FeGa5Hf [P4/mmm] by PBEsol+DMFT -> largest paramagnetic-state d-shell local moment at long times 0.230 Bohr magnetons, highest instantaneous on-site magnetic moment of the d electrons 1.698 Bohr magnetons, mass enhancement m*/m 1.215
Te2Ti [R-3m], freestanding sheet, 2L by PBEsol+DMFT -> largest paramagnetic-state d-shell local moment at long times 0.115 Bohr magnetons, highest instantaneous on-site magnetic moment of the d electrons 1.535 Bohr magnetons, mass enhancement m*/m 1.164